DFT results

Q: What does HISS give for the WPt5Cu4(110) surface in No. 123 (5.9-Å-thick slab)?
A: The theoretical VBM–CBM gap is 0.00 eV.

Q: What does r2SCAN meta-GGA give for the Pt2Ga2Al(0001) surface in No. 164 (10.3-Å-thick slab)?
A: The γ_surf is 1.25 J m⁻².

Q: What does PET-OMAD-S (machine-learned potential) give for the Pd3Ag2S(001) surface in No. 213 (3.6-Å-thick slab)?
A: The γ_surf is 1.17 J m⁻².

Q: What does OFR2 give for Ba8Mg in No. 139?
A: The density of states N(E) averaged over approximately EF ± 0.2 eV is 1.325 states/eV per atom.

Q: What does HISS give for an atomically thin sheet of AuAsTe in No. 29 (N = 2 layers)?
A: The conduction band minimum below the vacuum level is 4.15 eV.

Q: What does r2SCAN+D3(BJ) give for YHf5N6 in C2/m?
A: The density of states N(E) averaged over approximately EF ± 0.4 eV is 0.295 states/eV per atom.

Task: estimate the vdW-DF3-opt1 result for Mg2MoPd9 in No. 123.
Answer: density of states N(E) averaged over approximately EF ± 0.4 eV 0.792 states/eV per atom

Task: estimate the r2SCAN meta-GGA result for Ca_Y (site 1 of 2) in Y3C in No. 71 (site fraction 1/27).
Answer: substitution energy 0.56 eV

Q: What does PET-OMat-S (machine-learned potential) give for Ti4GeC2Bi in No. 187?
A: The elastic stiffness constant C44 is 72.07 GPa, the Poisson's ratio from the Hill-averaged bulk and shear moduli is 0.255, the aggregate compressional wave velocity VP is 5.643 km/s, the isotropic aggregate VS is 3.235 km/s and the Debye temperature ΘD from the average sound velocity is 435.6 K.

Q: What does HSE06 hybrid DFT give for Ru2NiCuAl2 in No. 99?
A: The density of states N(E) averaged over approximately EF ± 0.4 eV is 0.616 states/eV per atom.

Q: What does r2SCAN meta-GGA give for Rb2CdFCl3 in No. 71 (remark: doubtful)?
A: The directionally averaged hole effective mass (harmonic mean) is 1.238 m₀.

Q: What does r2SCAN meta-GGA give for BaMg2S3 in No. 71?
A: The directionally averaged hole effective mass (harmonic mean) is 0.542 m₀.

Q: What does rev-vdW-DF2 give for a neutral H interstitial in TiNb2Al2 in P4/mbm (30-atom cell)?
A: The density of states N(E) averaged over approximately EF ± 0.4 eV is 0.706 states/eV per atom.

Q: What does DFT-LDA give for CuAgHgSnS2Se2 in P1?
A: The theoretical VBM–CBM gap is 0.00 eV.

Q: What does r2SCAN+SOC give for the MgCdSSe(110) surface in No. 123 (16.3-Å-thick slab)?
A: The ionization energy is 5.09 eV.

Task: estimate the r2SCAN meta-GGA result for the Rh2O3(II)-type In2O3(010) surface (11.1-Å-thick slab).
Answer: conduction band minimum below the vacuum level 5.89 eV
In the lab, In2O3 (Ia-3) shows an electron affinity of 4.5 eV.